NbF₅ on NbSi₂(10-12) with Si termination and an I precoverage of 5.2 per nm², lateral cell area: 1.53 nm² by rev-vdW-DF2 => q_ads (Bader) -0.23 e, ΔΦ_ads 0.44 eV, largest harmonic frequency of the adsorbed species 673 cm-1